Simulation summary

Zn2FeSbO6 [P21/m]; r2SCAN+U; net magnetic moment 0.00 μB/atom
Cs2LaCeSe4 (cesium lanthanum cerium selenide) [P-3m1, no. 164]; r2SCAN+rVV10; net magnetic moment 0.00 μB/atom
MgW4O12 [P-42m]; r2SCAN+U; net magnetic moment 0.00 μB/atom
Y2NiTiO6 (yttrium nickel titanium oxide) [R3, no. 146]; r2SCAN+U; net magnetic moment 0.00 μB/atom